Simulation summary

initially bare Si(100), with buckled dimers (p(2×2)), then modified (added H: 5.1 per nm²), recoil ejection of H from the surface, kick along the outward normal to the H atom, which has 1 H-Si bond to the surface and is outermost, 1.18 nm² cell at 0 K | r²SCAN molecular dynamics (remark: this method missed its lab check on differences between elements' cohesive energies; from the kinematics of one elastic head-on hit from behind, so not a sputtering threshold) | minimum He ion energy to give the threshold recoil 5.62 eV | minimum Ne ion energy to give the threshold recoil 19.9 eV | minimum Ar ion energy to give the threshold recoil 37.6 eV | minimum Kr ion energy to give the threshold recoil 76.9 eV | minimum Xe ion energy to give the threshold recoil 119 eV | minimum electron energy to give the threshold recoil 1.66 keV
(101) surface of α-cristobalite SiO2 with 4.9 Q³ silanols/nm², band of the O-H stretch of hydrogen-bonded OH bonded to Al and Si (one mode per cell) at the reacting site after the step O-SiMe3* + AlCl3 → O-AlCl2* + SiMe3Cl (earlier: SiMe3(NMe2) binds at O-H and loses NMe2 as HNMe2), 1.6 nm² cell | r²SCAN+rVV10 (remark: the product may have lower forms) | mean length of the stretching bonds 0.989 Å | Cartesian force constant between the bond's two atoms (along the bond) 38.4 eV/Å² | hydrogen-bond length from H to O 2.01 Å
rhombohedral Bi2Te3 (space group #166), W(i) | DD-RSH-CAM (remark: a lower state may be missing; spin-orbit coupling matters here, and is left out; less sure for a partly filled d or f shell; this method missed its lab check) | transition level above valence band (+3/+2) 0.66 eV | transition level below conduction band (+3/+2) 0.04 eV
(110) face of bare tantalum, ordered monolayer of the carboxylic acid C7H6O2 (R-COOH → RCOO* + ½ H2, R = phenyl), 5.21 molecules per nm², 2 per cell | rev-vdW-DF2 (remark: this kind of calculation missed its lab check; a carboxylate has bent over, and binds through its carbon too) | monolayer thickness (from the uncoated surface's top atom to the molecules', not counting H) 6.0 Å
GaAs, O(As)–Sn(Ga), in its lowest form at each charge | HSE06 (remark: the pair may not be bound) | transition level above valence band (+2/0) 0.22 eV | pressure coefficient of the transition level's height above the valence band (+2/0) -36 meV/GPa | pressure coefficient of the transition level's depth below the conduction band (+2/0) 154 meV/GPa
amorphous In-Zn mixed oxide with a molar In-to-Zn ratio of 2:1, In atom (with a share of the trapped electrons; neighbours O at 2.11, 2.21, 2.27 and 2.52 Å; nearest metal In at 2.86 Å; 1.65 Å from the defect) at an O vacancy (charge 0; the missing O was bonded to 3 In and 1 Zn; nearest metals In at 1.6 Å, Zn at 1.8 Å, In at 2.0 Å, In at 2.9 Å and In at 3.7 Å) | LAK on r²SCAN geometries (remark: such values missed their lab check, which had only other elements; a learned potential made the glass; includes a lasting rearrangement of the glass; the sign means little, as η is near 1) | quadrupole coupling C_Q of ¹¹⁵In -327 MHz | field-gradient asymmetry η 0.94
amorphous In-Ga-Zn oxide (In:Ga:Zn = 1:3:6), metal with a share of the trapped electrons at an O vacancy holding one H (charge -1; with two electrons trapped on metals) | HSE06 on r²SCAN geometries (remark: such values missed their lab check; a learned potential made the glass; most sites may ionize in a larger cell; some sites include a lasting rearrangement of the glass; most sites are probably less stable than at charge +1) | size of the quadrupole coupling C_Q of ⁶⁷Zn (mean over 21 sites where that is Zn) 26.6 MHz | size of the quadrupole coupling C_Q of ⁶⁷Zn (lowest of 21 sites where that is Zn) 9.5 MHz | size of the quadrupole coupling C_Q of ⁶⁷Zn (highest of 21 sites where that is Zn) 50.9 MHz | scatter (1σ) of the size of the quadrupole coupling C_Q of ⁶⁷Zn (over 21 sites where that is Zn) 10.9 MHz
reaction Cu(P(CH3)3)Cp(g) + Al(CH3)3(g) → Cu(s) + Al(CH3)2Cp(g) + P(CH3)3(g) + 1/2 C2H4(g) + 1/2 H2(g) | r²SCAN+rVV10//rev-vdW-DF2 (remark: this method missed its lab check, putting depositions too far uphill) | electronic reaction energy -0.06 eV | reaction free energy with each gas at 1 bar (200 °C) -0.65 eV | reaction free energy with each gas at 1 bar (300 °C) -0.75 eV | reaction free energy with each gas at 1 bar (400 °C) -0.85 eV
In_6/β-Mo2N(001) (bare surface), unreacted with the surface | RPBE (remark: the same calculation in r2SCAN+rVV10 missed its lab check; a larger cell may hold a lower, longer shape) | energy of the heaped or upright form less the flat-lying form 0.33 eV
the reaction CNH2* → NH2* + C* on Al-terminated NiAl(100) | optB88-vdW//rev-vdW-DF2 (remark: not checked against measurements) | reaction energy (each species adsorbed separately) -2.20 eV
reaction AlCl2* + NiCl2* → AlCl3* + NiCl* on the Al-terminated Ni2Al3(10-11) surface | rev-vdW-DF2 (remark: this method puts whole depositions too far uphill) | reaction energy (each species adsorbed separately) -0.35 eV
monoclinic HfO2, Sn(Hf)–Cu(i), in its lowest form at each charge | DD-r²SCAN (remark: the supercell may bias an open shell's anisotropy; not checked against measurements) | slope of the formation energy with tensile biaxial strain in the (001) plane (charge +2, Fermi level at the valence band top) -91 meV/% | slope of the formation energy with tensile strain under uniaxial stress along [100] (charge +2, Fermi level at the valence band top) -21 meV/%
defect complex V_O + 2 H near the heterointerface of an amorphous HfO2 film on amorphous SiO2, 0.8 Å into the amorphous SiO2 from interface 1 | TASK (remark: one site in one model; the passivant doesn't stay bonded at the defect; an unsure charge correction; the same calculation in HSE06 missed its lab check) | transition level above valence band of amorphous HfO2 (+4/+2) 1.26 eV
a regular O atom near the interface of amorphous Al2O3 on amorphous In3GaZn2O8, 2.0 Å into the amorphous Al2O3 from interface 1, total charge +1, reaction: O-H → H on another O, sought towards the channel's middle | r²SCAN + harmonic transition-state theory (remark: one path at one site in one model; only H's modes are counted; no tunnelling; not checked against measurements) | kinetic isotope effect on the forward rate, hydrogen over deuterium (at 125 °C) 2.3 | kinetic isotope effect on the forward rate, hydrogen over deuterium (at 400 °C) 1.8
(Mg, Sn) co-doped layered hexagonal GaN with 8.33% Mg and 8.33% Sn on the cation sites, layers held flat, stress-free, one quasi-random Ga40Mg4Sn4N48 cell | LDA (remark: not checked against measurements) | lattice constant a 3.330 Å | lattice constant c 4.653 Å
orthorhombic PbZrO3 (space group #55), Ru(Zr), with the pure elements as reservoirs | HSE06 (remark: a hybrid suits this metal reservoir poorly; not checked against measurements) | formation energy with Fermi level at valence band top (charge -1) 10.06 eV | formation energy with Fermi level at valence band top (charge -2) 12.72 eV | formation energy with Fermi level at valence band top (charge -4) 19.48 eV